First-principles data

crystal & symmetry & method & result \\
\hline
GaInCr4C2 & P-6m2 & DFT (r2SCAN) & magnetic moment on the indium atom -0.08 Bohr magnetons; magnetic moment on the gallium atom 0.10 Bohr magnetons \\
Pt2RhNi7 & P-1 & DFT (r2SCAN) & magnetic moment on the rhodium atom 0.57 Bohr magnetons; magnetic moment on the platinum atom 0.28 Bohr magnetons \\
Fe3V2WP6O24 & R3 & r²SCAN+U & magnetic moment on the tungsten atom -0.43 Bohr magnetons \\
Mn10Cr2Y & Cmcm & DFT (r2SCAN) & magnetic moment on the yttrium atom -0.08 Bohr magnetons; magnetic moment on the chromium atom -3.09 Bohr magnetons \\
VNi6Rh & Amm2 & DFT (r2SCAN) & magnetic moment on the vanadium atom -0.75 Bohr magnetons; magnetic moment on the rhodium atom 0.42 Bohr magnetons \\
SrW4O12 & Im-3m & r²SCAN+U & magnetic moment on the tungsten atom 0.06 Bohr magnetons \\
Rh3Ni & I4/mmm & DFT (r2SCAN) & magnetic moment on the nickel atom 0.95 Bohr magnetons \\
LiYbC2N4 & Pbcn & DFT (r2SCAN) & magnetic moment on the ytterbium atom 0.84 Bohr magnetons \\